First-principles data

Al (aluminium) (Fm-3m), uniaxial tension along [111] superimposed on a constant hydrostatic pressure of 8 GPa, other stress components relaxed, stress and strain relative to the hydrostatic state by r2SCAN (remark: past the first instability in r2SCAN) → bond length d of the most stretched Al–Al pair at a tensile strain of 35% 3.395 Å